DFT results

Crystal & System & Method & Remark & Harmonic wavenumber (intensity-weighted mean) [cm-1] \\
\hline
α-cristobalite SiO2(101) with 4.9 single silanols per nm² & band of the Si-O stretch of OH bonded to Hf and Si (mixed with the torsion of OH bonded to Si; 2 modes per cell) at the reacting site after the step O-HfCl3* + H2O → O-HfCl2(OH)* + HCl (earlier: HfCl4 binds at O-H and loses Cl as HCl), 1.6 nm² cell & PBEsol & such values missed their lab check in r2SCAN+rVV10; the product may have lower forms & 828 \\